Formula & System & Method & Remark & Isotropic hyperfine parameter a for ²⁷Al [MHz] & b(²⁷Al) = (A$_∥$ − A$_{iso}$)/2 [MHz] \\
\hline
AlN & hafnium on the aluminum site next to germanium on the aluminum site, charge -1, spin 1/2, about Cs symmetry, nucleus: Al with 4 N at 1.88 to 1.90 Å, 5.3 Å from the atom with the most spin, mean of 2 alike & DD-PBE0 on HSE06 geometries & the isotropic part lacks core polarization & 10.1 & 0.73 \\